DFT results

formula & symmetry & system & functional & remark & result & experiment \\
\hline
Ag$_{2}$Cu$_{2}$Al (110) & I4mm & thickness t = 4.2 Å & PBE+D4 & doubtful: it includes the strain energy of another functional's geometry & γ$_{surf}$ 1.55 J/m^2 & - \\
SiO$_{2}$ & P1 & gallium substituting for silicon (site 1 of 4), substitution level 1/8 & PBEsol & - & computed largest spacing between adjacent energy levels near the Fermi level 5.252 eV; computed HOMO-LUMO gap 0.091 eV & undoped SiO2 (amorphous, fused silica): band gap = 8.9 eV \\
InBi (100) & P4/nmm & thickness t = 7.3 Å & PBEsol & doubtful & DOS within ~0.2 eV of E$_{F}$ 0.514 states/eV per atom & - \\
ordered Ga$_{0.125}$Al$_{0.875}$ & Cmmm & - & PBE & - & DOS within ~0.4 eV of E$_{F}$ 0.383 states/eV per atom & - \\
TiTa$_{2}$ (0001) & P$\bar{3}$m1 & thickness t = 14.1 Å & vdW-DF2 & - & E$_{vac}$ − E$_{F}$ 3.49 eV & - \\
PbSiGe2 & P-4m2 & - & PBEsol & - & a 4.152 Å; lattice parameter c 6.004 Å & - \\
Sr$_{3}$Mg$_{5}$AlSb$_{6}$ & P31m & intermediate pair configuration & HSE06 & doubtful & total spin moment m$_{s}$ of the cell 0.000 μB & - \\
ordered Ge$_{0.5}$Si$_{0.5}$O$_{2}$ (010) & Pc & thickness t = 5.1 Å & PBE+D3 & - & computed E$_{g}$^dir 4.241 eV & - \\
Pb$_{2}$SnSe$_{3}$ (11$\bar{2}$0) & P$\bar{3}$m1 & thickness t = 4.3 Å & PBEsol & - & ionization potential 4.63 eV & - \\
rutile-type RuO$_{2}$ (100) & - & thickness t = 6.7 Å & SevenNet-l3i5 (machine-learned potential) & - & γ$_{surf}$ 1.47 J/m^2 & - \\
4H-GaSe & - & two-dimensional (2D) nanosheet, 2-layer slab & revPBE+D3(BJ) & - & electron affinity (EA) 3.69 eV & GaSe (phase not stated): electron affinity = 3.35 eV \\
MgCdZn2Te4 & Cm & - & PBEsol & - & formation energy from the elements -0.49 eV per atom & - \\